Calculated properties

[PET-MAD, by classical dynamics] CuPS4Sr in Ama2, No. 40, element: Cu, temperature: 600, vacancies: 0 (remark: an upper limit): log10 of the Cu tracer diffusivity (or its upper bound) at 600 K in the defect-free crystal from universal MLIP molecular dynamics = -7.73 cm²/s, base-10 logarithm of the copper ionic conductivity (or its upper limit) in the pristine crystal at 600 K from molecular dynamics with a universal interatomic potential = -3.45 S/cm
[PET-MAD, by classical dynamics] BiCu3Se4Tl2 in P2_1/m, No. 11, element: Cu, temperature: 600, vacancies: 0: log10 of the Cu tracer diffusivity (or its upper bound) at 600 K in the defect-free crystal from universal MLIP molecular dynamics = -5.02 cm²/s, base-10 logarithm of the copper ionic conductivity (or its upper limit) in the pristine crystal at 600 K from molecular dynamics with a universal interatomic potential = -0.17 S/cm, universal-potential MD activation energy Q for copper diffusion in the ideal crystal = 0.12 eV
[PET-MAD, by classical dynamics] Bi2CuKTe4 in P2/m, No. 10, element: Cu, temperature: 600, vacancies: 0: log10 of the Cu tracer diffusivity (or its upper bound) at 600 K in the defect-free crystal from universal MLIP molecular dynamics = -5.36 cm²/s, base-10 logarithm of the copper ionic conductivity (or its upper limit) in the pristine crystal at 600 K from molecular dynamics with a universal interatomic potential = -1.40 S/cm, universal-potential MD activation energy Q for copper diffusion in the ideal crystal = 0.28 eV
[PET-MAD, by classical dynamics] Br3CsCu2 in Cmcm, No. 63, element: Cu, temperature: 600, vacancies: 0: log10 of the Cu tracer diffusivity (or its upper bound) at 600 K in the defect-free crystal from universal MLIP molecular dynamics = -6.33 cm²/s, base-10 logarithm of the copper ionic conductivity (or its upper limit) in the pristine crystal at 600 K from molecular dynamics with a universal interatomic potential = -1.18 S/cm, universal-potential MD activation energy Q for copper diffusion in the ideal crystal = 0.50 eV